Calculated properties

crystal  symmetry  method  net magnetization [μB per atom]
AlBeLa3S7  P63  r2SCAN meta-GGA  0.00
La4Pt3Te  Cmcm  r2SCAN meta-GGA  0.00